Calculated properties

Q: What does DFT-HSE06 give for Fe2SbTe (P-6m2) (+1.6% uniaxial strain along [0001])?
A: The calculated bandgap energy is 0.00 eV.

Task: estimate the PET-OMAD-S (machine-learned potential) result for strontium chloride (Pnnm, No. 58) (remark: without LO-TO splitting).
Answer: highest-frequency Γ mode without LO–TO splitting 230 cm-1